First-principles data

Within SCAN, a (11-20) slab of CuPt-ordered GaP0.5As0.5 (R3m) (d_slab = 3.9 Å) is found to have an electron affinity of 3.69 eV.
A Va_{O}× center in wurtzite MgO (P6_3mc) (48-atom supercell, O-rich conditions) was studied in DFT-PBE, where its formation energy equals 6.06 eV.
A (11-20) slab of MgGeN2 (P3m1) (d_slab = 6.4 Å) was studied in DFT-PBEsol, where its electron affinity equals 4.04 eV.
A neutral Br interstitial in KNaBr2F8 (I422) (24-atom cell, from the pure elements) was studied in MACE-MPA-0+D3(BJ) (machine-learned potential), where its formation energy equals 0.67 eV.
Within DFT-PBEsol, V substituting for W in tetragonal WSi2 (I4/mmm) (1 in 9) is found to have a density of states within about 0.4 eV of the Fermi level of 0.177 states/eV per atom.
Within HSE06@PBE, a (100) slab of orthorhombic ZnSb (Pbca) (d_slab = 9.4 Å) is found to have an ionization potential of 5.09 eV.
Mn substituting for Li in LiCd (Fd-3m) (1 in 16) was studied in DFT (LDA), where its density of states within about 0.4 eV of the Fermi level equals 0.364 states/eV per atom, its spin polarisation near the Fermi level equals -11.50 %, its net spin moment of the cell equals 3.981 μB and its largest spin moment on one atom equals 3.590 μB.
Within DFT-PBEsol, Mn substituting for Co in CoNi2Si6 (Immm) (1 in 4) is found to have a density of states within about 0.4 eV of the Fermi level of 0.208 states/eV per atom.